When Ca(Mo) in 2H-moly disulfide is calculated with DD-RSH-CAM, the (0/-) level relative to the valence band maximum is 0.16 eV and the (0/-) level's depth below the conduction band minimum is 1.31 eV.
We ran DD-r2SCAN on interstitial H next to interstitial H in monoclinic HfO2 (space group P21/c) (net spin 1 μB at charge +1 and 0 μB at charge 0, in a metastable form at charge 0) (remark: one charge is never the lowest (negative U)) and found that its (+/0) level relative to the valence band maximum is 6.01 eV and its (+/0) level's depth below the conduction band minimum is 0.57 eV.
We ran r2SCAN with HSE06 band edges on Pt(i) in C-type yttrium sesquioxide (remark: a lower state may be missing; spin-orbit coupling matters here, and is left out; less sure for a partly filled d or f shell; the host's gap may be too narrow) and found that its (2+/0) level relative to the valence band maximum is 2.38 eV, its (2+/0) level's depth below the conduction band minimum is 3.28 eV, its (0/2-) level relative to the valence band maximum is 3.86 eV and its (0/2-) level's depth below the conduction band minimum is 1.79 eV.
When Sn-for-N substitution in a suspended h-BN monolayer is calculated with r2SCAN+rVV10 with spin–orbit coupling (remark: such values missed their lab check), the (+/0) level relative to the valence band maximum is 0.75 eV, the vacuum-aligned ε(+1/0) is -5.29 eV, the (0/-) level relative to the valence band maximum is 3.15 eV and the vacuum-aligned ε(0/-1) is -2.89 eV.
We ran HSE on Rh(i) in Si (elemental silicon) (ground-state configuration in each charge state) and found that its (0/-) level relative to the valence band maximum is 0.58 eV, its dε(0/-1)/dP, referenced to the VBM is 7 meV/GPa and its pressure coefficient of the (0/-1) transition level relative to the conduction band, as depth below the CBM is -25 meV/GPa.
We ran dielectric-dependent range-separated hybrid r2SCAN on Nb on W's site beside N on S's site in free-standing monolayer 2H-WS2 (remark: such values missed their lab check) and found that its (0/-) level relative to the valence band maximum is 1.28 eV, its (0/-) level's depth below the conduction band minimum is 1.65 eV, its vacuum-aligned ε(0/-1) is -5.15 eV, its (-/2-) level relative to the valence band maximum is 2.42 eV, its (-/2-) level's depth below the conduction band minimum is 0.51 eV and its vacuum-aligned ε(-1/-2) is -4.01 eV.
When Ta(i) in 4H-carborundum (total spin moment of 1 μB in the +4 charge state and 0 μB in the +3 charge state) is calculated with HSE (remark: the same atoms are lower as another defect; an unsure charge correction), the (4+/3+) level relative to the valence band maximum is 0.26 eV and the (4+/3+) level's depth below the conduction band minimum is 2.88 eV.
We ran HSE on Mg(i) in ordered Hf0.5Zr0.5O2 (space group #2) (ordered alloy) (remark: the carriers may be the host's own; a lower state may be missing; a charge may not be stable; the host's gap may be too narrow; this method missed its lab check) and found that its (2+/+) level relative to the valence band maximum is 4.77 eV, its (2+/+) level's depth below the conduction band minimum is 0.68 eV, its (+/0) level relative to the valence band maximum is 4.92 eV and its (+/0) level's depth below the conduction band minimum is 0.53 eV.
We ran HSE on Hg(Ga) in InGaZnO4 (indium gallium zinc oxide) (space group #10) (cation-ordered structure, total magnetic moment 1 μB for q = 0 and 0 μB for q = -1) and found that its (0/-) level relative to the valence band maximum is 1.20 eV and its (0/-) level's depth below the conduction band minimum is 1.82 eV.
When N(O) in tetragonal barium metatitanate (2c site, 2-fold coordinated by titanium, average site–Ti distance 1.99 Å) is calculated with G0W0 from r2SCAN + r2SCAN relaxation energies (remark: the perfect host is probably unstable at 0 K; the host's gap is unsure; not converged with the cell's size; not checked against measurements), the (0/-) level relative to the valence band maximum is 1.26 eV.
When an adatom of Sc on free-standing monolayer 2H-WSe2 is calculated with r2SCAN+rVV10 (remark: the same atoms are lower as another defect; such values missed their lab check), the (+/0) level relative to the valence band maximum is 1.02 eV, the (+/0) level's depth below the conduction band minimum is 0.69 eV and the vacuum-aligned ε(+1/0) is -4.33 eV.
When Zn(Si) in Si2N2O (disilicon dinitride oxide) (space group #36) (ground-state configuration in each charge state) is calculated with HSEsol (remark: not checked against measurements), the (0/-) level relative to the valence band maximum is 1.17 eV, the dε(0/-1)/dP, referenced to the VBM is 18 meV/GPa and the pressure coefficient of the (0/-1) transition level relative to the conduction band, as depth below the CBM is 41 meV/GPa.
We ran r²SCAN on the (F(O)–Va(La)) defect complex in hexagonal lanthanum sesquioxide (space group #164) (ground-state configuration in each charge state) (remark: one charge would lose its carrier to a band; not checked against measurements) and found that its (2-/3-) level relative to the valence band maximum is 4.40 eV, its dε(-2/-3)/dP, referenced to the VBM is 10 meV/GPa and its pressure coefficient of the (-2/-3) transition level relative to the conduction band, as depth below the CBM is -8 meV/GPa.
We ran HSE on H(O) in monoclinic zirconium(IV) oxide (space group #14) (4e site, 3 Zr + 1 O neighbors, mean distance 2.21 Å) (remark: a charge may not be stable; the host's gap may be too narrow; this method missed its lab check) and found that its (+/0) level relative to the valence band maximum is 4.91 eV, its (+/0) level's depth below the conduction band minimum is 0.36 eV, its (0/-) level relative to the valence band maximum is 5.13 eV and its (0/-) level's depth below the conduction band minimum is 0.13 eV.
When N-doped amorphous In-Ga-O (one N_O, In:Ga = 1:1) (at an O position whose bonds measured 1.84 and 1.85 Å to Ga and 2.18 Å to In before the defect was introduced) is calculated with HSE (remark: a learned potential made the glass; not checked against measurements, and a related check on crystals missed; one site in one model), the (+/-) level relative to the valence band maximum is 1.25 eV.
We ran r²SCAN on Ge on N's site in wurtzite AlN (space group P63mc) (net spin 1 μB at charge +4 and 2 μB at charge +3) (remark: one charge is never the lowest (negative U); an unsure charge correction; this method missed its lab check) and found that its (4+/3+) level relative to the valence band maximum is 0.08 eV and its (4+/3+) level's depth below the conduction band minimum is 4.82 eV.
As measured, ZnO (P63mc) has a defect level below the conduction band of 53 meV (for H, donor, bond-centred interstitial) and a defect level below the conduction band of 30 meV (for H, donor, interstitial, EPR). We ran DD-RSH-CAM + a hydrogenic model with r2SCAN's band mass on H(i) in ZnO (zinc monoxide) (remark: the host's gap may be too wide; this method missed its lab check) and found that its (+/0) level relative to the valence band maximum is 3.91 eV and its (+/0) level's depth below the conduction band minimum is 0.03 eV.
When N(i) in YAG (yttrium aluminium garnet) is calculated with G0W0 from r2SCAN + r2SCAN relaxation energies (remark: a lower state may be missing; an unsure finite-size correction; the host's gap may be too narrow; not converged with the cell's size; not checked against measurements), the (3+/2+) level relative to the valence band maximum is 1.64 eV.
We ran DD-r2SCAN on the (Ca(Ga)–Va(N)) defect complex in GaN (gallium mononitride) (total spin moment of 0 μB in the +2 charge state and 1 μB in the +1 charge state) and found that its (2+/+) level relative to the valence band maximum is 1.09 eV and its (2+/+) level's depth below the conduction band minimum is 2.60 eV.
In the lab, CdS (P63mc) shows a defect level below the conduction band of 32.7 meV (for Cl, donor, S site) and a defect level below the conduction band of 0.03 eV (for Cl, donor, S site). When Cl(S) in cubic cadmium monosulfide (space group #216) is calculated with r2SCAN with HSE06 band edges + a hydrogenic model with r2SCAN's band mass (remark: this method missed its lab check), the (+/0) level relative to the valence band maximum is 2.08 eV and the (+/0) level's depth below the conduction band minimum is 0.03 eV.
When an extra Rh atom in fluorosilicate glass (SiOF) with 7% F (mean over cells' lowest sites) is calculated with HSE06 on r2SCAN geometries (remark: not checked against measurements; the glass is a bond-switching model), the (2+/+) level relative to the valence band maximum is 1.39 eV, the (+/0) level relative to the valence band maximum is 4.79 eV and the (0/-) level relative to the valence band maximum is 5.69 eV.
When CN substituting for Se in freestanding monolayer 2H-MoSe2 is calculated with rev-vdW-DF2 (remark: such values missed their lab check), the (+/0) level relative to the valence band maximum is 0.66 eV, the (+/0) level's depth below the conduction band minimum is 0.83 eV, the vacuum-aligned ε(+1/0) is -4.87 eV, the (0/-) level relative to the valence band maximum is 1.47 eV, the (0/-) level's depth below the conduction band minimum is 0.02 eV and the vacuum-aligned ε(0/-1) is -4.06 eV.
When a vacancy of Hf in HfSiO4 (space group I41/amd) (net spin 2 μB at charge +2 and 1 μB at charge +1, in a metastable form at charge +1) is calculated with DD-r2SCAN, the (2+/+) level relative to the valence band maximum is 1.58 eV and the (2+/+) level's depth below the conduction band minimum is 7.01 eV.
When Co(Al) in AlAs (aluminium arsenide) is calculated with HSE (remark: may be too deep; less sure for a partly filled d or f shell; this method missed its lab check), the (0/-) level relative to the valence band maximum is 0.37 eV and the (0/-) level's depth below the conduction band minimum is 1.72 eV.
When Zn(Sb) in antimonselite (diantimony triselenide) (4c site, 6-fold coordinated by selenium, average site–Se distance 2.95 Å) is calculated with DD-RSH-CAM (remark: this method missed its lab check), the (+/-) level relative to the valence band maximum is 0.36 eV and the (+/-) level's depth below the conduction band minimum is 1.05 eV.
We ran DD-r2SCAN on As(O) in alpha-aluminum(III) oxide (space group #167) (ground-state configuration in each charge state) (remark: not checked against measurements) and found that its (0/-) level relative to the valence band maximum is 5.86 eV, its dε(0/-1)/dP, referenced to the VBM is 19 meV/GPa and its pressure coefficient of the (0/-1) transition level relative to the conduction band, as depth below the CBM is 32 meV/GPa.
When Pt(i) in α-trisilicon tetranitride (space group #159) is calculated with HSE (remark: a lower state may be missing; spin-orbit coupling matters here, and is left out; less sure for a partly filled d or f shell; the host's gap may be too narrow; this method missed its lab check), the (2+/+) level relative to the valence band maximum is 1.12 eV, the (2+/+) level's depth below the conduction band minimum is 5.01 eV, the (+/0) level relative to the valence band maximum is 2.18 eV, the (+/0) level's depth below the conduction band minimum is 3.95 eV, the (0/2-) level relative to the valence band maximum is 4.46 eV and the (0/2-) level's depth below the conduction band minimum is 1.67 eV.
When N(i) in cubic dysprosium sesquioxide is calculated with DD-RSH-CAM (remark: a lower state may be missing; the host's gap may be too wide; this method missed its lab check; 4f levels left out), the (3+/2+) level relative to the valence band maximum is 1.51 eV, the (3+/2+) level's depth below the conduction band minimum is 5.22 eV, the (2+/0) level relative to the valence band maximum is 2.98 eV, the (2+/0) level's depth below the conduction band minimum is 3.76 eV, the (0/-) level relative to the valence band maximum is 4.04 eV and the (0/-) level's depth below the conduction band minimum is 2.70 eV.